formula	symmetry	functional	result
Na3PaNb2N6	C2/m, no. 12	r²SCAN shifted to the HSE06 gap	n (λ = 589 nm, E at 33° to c) 2.47; refractive index for 589 nm light polarised parallel to the b-axis 3.39; real part of the refractive index at 589 nm with the electric field 50° off the a axis 3.45
Os2O3F7	P21/c	r²SCAN+rVV10	electron occupation of the 5d subshell per osmium atom 4.8; centroid of the occupied Os 5d PDOS (E_VBM = 0) -5.93 eV; electron occupation of the 2p subshell per oxygen atom 4.4; centroid of the occupied O 2p PDOS (E_VBM = 0) -3.96 eV; electron occupation of the 2p subshell per fluorine atom 5.5; centroid of the occupied F 2p PDOS (E_VBM = 0) -4.28 eV